Simulation summary

1. Ta$_3$Nb$_5$Pt$_2$ (space group Amm2, orthorhombic), [010], [100] shear strain component = +3.6%: DFT (PBEsol) density of states within about 0.2 eV of the Fermi level 1.060 states/eV per atom, energy relative to the unstrained cell 4.915 meV/atom, shear stress 2.768 GPa
2. Zr$_2$InMg (space group P4/mmm, tetragonal): r2SCAN meta-GGA density of states within about 0.2 eV of the Fermi level 0.838 states/eV per atom, mean Fermi velocity 3.432 10⁵ m/s, Drude plasma energy (mean over directions) 4.057 eV, Drude plasma energy (in the basal plane) 4.576 eV, Drude plasma energy (along c) 2.737 eV, resistivity times mean free path, ρλ (mean over directions) 12.79 10⁻¹⁶ Ω m²
3. BaAuInGa$_2$ (space group Imm2, orthorhombic): LAK density of states within about 0.2 eV of the Fermi level 0.370 states/eV per atom
4. Ru2W3CN4 (space group P3m1): WC density of states within about 0.2 eV of the Fermi level 0.582 states/eV per atom, spin polarisation near the Fermi level 4.16 %, largest spin moment on one atom 0.240 μB
5. Nb$_3$CrC$_4$ (space group Pm$\bar{3}$m, cubic), biaxially strained by +1% in the (001) plane: r2SCAN meta-GGA density of states within about 0.2 eV of the Fermi level 0.310 states/eV per atom, spin polarisation near the Fermi level 2.12 %, largest spin moment on one atom 2.385 μB, energy relative to the unstrained cell 4.744 meV/atom, mean in-plane stress, positive in tension 6.797 GPa
6. InGa$_2$NAs$_2$ (space group Imm2, orthorhombic), [100], [001] shear strain component = +3.38%: r2SCAN+SOC density of states within about 0.2 eV of the Fermi level 0.042 states/eV per atom, energy relative to the unstrained cell 4.033 meV/atom, shear stress 1.913 GPa
7. Ti$_3$S$_2$Se$_4$ (space group P3m1, trigonal), +1% equibiaxial strain in (0001), other strain components zero: optB88-vdW density of states within about 0.2 eV of the Fermi level 0.244 states/eV per atom, energy relative to the unstrained cell 1.900 meV/atom, mean in-plane stress, positive in tension 1.442 GPa
8. TiAu$_2$Al (space group P6$_3$/mmc, hexagonal): HSEsol density of states within about 0.2 eV of the Fermi level 0.427 states/eV per atom
9. TaNb$_2$VN$_4$ (space group P3m1, trigonal): AM05 density of states within about 0.2 eV of the Fermi level 0.135 states/eV per atom
10. Tl$_3$H$_2$F (space group I4/mmm, tetragonal), cell parameters taken from K$_3$H$_2$F: MVS density of states within about 0.2 eV of the Fermi level 0.113 states/eV per atom
11. Sc2ZrN (space group Immm): SG4 density of states within about 0.2 eV of the Fermi level 0.881 states/eV per atom, mean Fermi velocity 2.770 10⁵ m/s
12. SrPtGe$_2$ (space group R$\bar{3}$m, rhombohedral): HSE06 hybrid DFT density of states within about 0.2 eV of the Fermi level 0.257 states/eV per atom, mean Fermi velocity 8.482 10⁵ m/s
13. MoV$_2$N (space group P4/nmm, tetragonal): rSCAN density of states within about 0.2 eV of the Fermi level 0.621 states/eV per atom
14. WMoGeSi3 (space group Cm): SOGGA11 density of states within about 0.2 eV of the Fermi level 0.095 states/eV per atom
15. D022 VNi3 (space group I4/mmm), +1.12% shear strain between [100] and [001]: DFT (PBEsol) density of states within about 0.2 eV of the Fermi level 0.661 states/eV per atom, mean Fermi velocity 2.734 10⁵ m/s, energy relative to the unstrained cell 0.657 meV/atom, shear stress 1.742 GPa
16. Ge$_3$Sn (space group R$\bar{3}$m, rhombohedral): HSE06 hybrid DFT density of states within about 0.2 eV of the Fermi level 0.024 states/eV per atom
17. Mg$_3$PtAl$_3$Ge$_2$ (space group P$\bar{6}$2m, hexagonal): DFT (PBEsol) density of states within about 0.2 eV of the Fermi level 0.200 states/eV per atom, shear modulus (Hill average) 47.08 GPa, Young's modulus (Hill average) 119.3 GPa, elastic constant C11 149.4 GPa, elastic constant C12 46.58 GPa, elastic constant C13 57.93 GPa
18. NbRuIrCo (space group Pmmm, orthorhombic), under an applied pressure of 1.5 GPa: r2SCAN meta-GGA density of states within about 0.2 eV of the Fermi level 0.771 states/eV per atom, mean Fermi velocity 4.296 10⁵ m/s
19. Mo$_2$Ru (space group I4/mmm, tetragonal), cell parameters taken from Ta$_2$Ru: DFT-LDA density of states within about 0.2 eV of the Fermi level 1.320 states/eV per atom, mean Fermi velocity 3.928 10⁵ m/s
20. Ti$_4$Pd (space group I4/mmm, tetragonal): rMS-RPBEl density of states within about 0.2 eV of the Fermi level 1.335 states/eV per atom
21. HfTiNS (space group R3m): HISS density of states within about 0.2 eV of the Fermi level 0.468 states/eV per atom, mean Fermi velocity 5.241 10⁵ m/s
22. CoNiZnGe (space group I$\bar{4}$m2, tetragonal): HSE06 hybrid DFT density of states within about 0.2 eV of the Fermi level 0.254 states/eV per atom, mean Fermi velocity 7.751 10⁵ m/s
23. AgYAl$_4$ (space group Immm, orthorhombic): r2SCAN+rVV10 density of states within about 0.2 eV of the Fermi level 0.385 states/eV per atom
24. Nb$_2$ZnC (space group P6$_3$/mmc, hexagonal), +2% equibiaxial strain in (10$\bar{1}$0), other strain components zero: SCAN+rVV10 density of states within about 0.2 eV of the Fermi level 0.351 states/eV per atom
25. YCu$_3$As$_2$ (space group P$\bar{3}$m1, trigonal): DFT (PBEsol) density of states within about 0.2 eV of the Fermi level 0.092 states/eV per atom, elastic constant C11 214.5 GPa, elastic constant C12 88.01 GPa, elastic constant C13 66.48 GPa, elastic constant C33 164.1 GPa, elastic constant C44 22.26 GPa
26. InRh2NiC (space group P4/mmm): DFT (PBEsol) density of states within about 0.2 eV of the Fermi level 0.663 states/eV per atom, shear modulus (Hill average) 68.21 GPa, Young's modulus (Hill average) 186.3 GPa, elastic constant C11 383.7 GPa, elastic constant C12 172.0 GPa, elastic constant C13 163.6 GPa
27. Sb$_2$B$_3$P$_4$As (space group R3m, rhombohedral): HSE06 hybrid DFT density of states within about 0.2 eV of the Fermi level 0.207 states/eV per atom
28. AuInSe2 (space group R3m): WC density of states within about 0.2 eV of the Fermi level 0.307 states/eV per atom, mean Fermi velocity 3.684 10⁵ m/s
29. Mg$_2$La$_2$Ag$_2$Si$_3$Ge (space group C2, monoclinic): vdW-DF-cx density of states within about 0.2 eV of the Fermi level 0.455 states/eV per atom
30. Ra$_2$ZnSO$_6$ (space group Fm$\bar{3}$m, cubic): revTPSS density of states within about 0.2 eV of the Fermi level 0.400 states/eV per atom
31. MnNi$_2$Ga (space group P4/mmm, tetragonal): r2SCAN+rVV10 density of states within about 0.2 eV of the Fermi level 0.331 states/eV per atom, mean Fermi velocity 5.579 10⁵ m/s, spin polarisation near the Fermi level -19.59 %, largest spin moment on one atom 3.733 μB; vs experiment: MnNi2Ga (tetragonal martensite): ordered moment = 2.83 μB (for Mn, extrapolated to 0 K by fit, polarised neutron scattering)
32. BaCuAlSi2 (space group I-4m2): DFT (PBEsol) density of states within about 0.2 eV of the Fermi level 0.230 states/eV per atom